DFT results

chalcopyrite zinc silicon arsenide by HSE06@PBE => calculated band-gap energy 1.76 eV; vs experiment: band gap = 1.7 eV (chalcopyrite, 298 K)